alpha-Bi2O2(SeO3) by B3LYP -> high-frequency dielectric constant 4.16
B1 rubidium bromide by r2SCAN meta-GGA -> high-frequency dielectric constant 2.41 [experiment: electronic permittivity = 2.3 (square of refractive index)]